Calculated properties

## InGaZnO4 in the amorphous state, H atom (of a hydroxyl; nearest O at 0.973 and 2.30 Å; its O has Ga at 1.88 Å (which has 4 O), Zn at 2.10 Å (5 O), Zn at 2.23 Å (5 O)) at interstitial H (charge +1; as a hydroxyl; nearest metals Ga at 2.4 Å, Zn at 2.5 Å, Zn at 2.7 Å, Zn at 2.8 Å and Ga at 2.9 Å)
HSE06 on r2SCAN geometries results
remark: such values missed their lab check, which had only other elements; a learned potential made the glass; includes a lasting rearrangement of the glass
²H quadrupolar coupling constant (C_Q): 0.275 MHz
asymmetry parameter η of the electric field gradient tensor: 0.05